First-principles data

Sc₄SbS₂ [Cmcm]
functional: r2SCAN
elastic modulus c11: 161 GPa
elastic modulus c12: 64.9 GPa
elastic modulus c13: 54.1 GPa
elastic modulus c22: 125 GPa
elastic modulus c23: 75.5 GPa
elastic modulus c33: 149 GPa